At the harmonic transition-state theory on rev-vdW-DF2 level, SiClF* → SiCl* + F* on Ni/Si-terminated NiSi(111) (remark: this method missed its lab check on barriers; the surface itself rearranges) shows a base-10 logarithm of the forward reaction rate constant in s⁻¹ at 200 °C of 7.6, a base-10 logarithm of the forward reaction rate constant in s⁻¹ at 300 °C of 8.4, a base-10 logarithm of the forward reaction rate constant in s⁻¹ at 400 °C of 9.0 and a log10 of the reverse reaction rate per site in s⁻¹ at unit coverages and 300 °C of 1.9.
At the harmonic transition-state theory on rev-vdW-DF2 level, the reaction SiClN(CH3)2* → SiN(CH3)2* + Cl* on Si-terminated TiSi(210) (axes b < c < a) (remark: this method missed its lab check on barriers) shows a base-10 logarithm of the forward reaction rate constant in s⁻¹ at 200 °C of 11.9, a base-10 logarithm of the forward reaction rate constant in s⁻¹ at 300 °C of 12.0, a base-10 logarithm of the forward reaction rate constant in s⁻¹ at 400 °C of 12.2 and a log10 of the reverse reaction rate per site in s⁻¹ at unit coverages and 300 °C of 11.2.
At the harmonic transition-state theory on rev-vdW-DF2 level, the reaction CH3C(O)CHC(CH2)O* → CH3C(O)CHCCH2* + O* on Sc/Si-terminated ScSi(010) (axes c < a < b) (remark: this method missed its lab check on barriers; the program warned about an electronic state) shows a base-10 logarithm of the forward reaction rate constant in s⁻¹ at 200 °C of 0.2, a base-10 logarithm of the forward reaction rate constant in s⁻¹ at 300 °C of 2.4, a base-10 logarithm of the forward reaction rate constant in s⁻¹ at 400 °C of 3.9 and a log10 of the reverse reaction rate per site in s⁻¹ at unit coverages and 300 °C of 0.8.
At the harmonic transition-state theory on r2SCAN+rVV10//rev-vdW-DF2 level, AlF2* → AlF* + F* on Al/Rh-terminated RhAl(110) (remark: the same calculation in rev-vdW-DF2 missed its lab check on barriers) shows a base-10 logarithm of the forward reaction rate constant in s⁻¹ at 200 °C of 2.9, a base-10 logarithm of the forward reaction rate constant in s⁻¹ at 300 °C of 4.7, a base-10 logarithm of the forward reaction rate constant in s⁻¹ at 400 °C of 6.0 and a log10 of the reverse reaction rate per site in s⁻¹ at unit coverages and 300 °C of 9.9.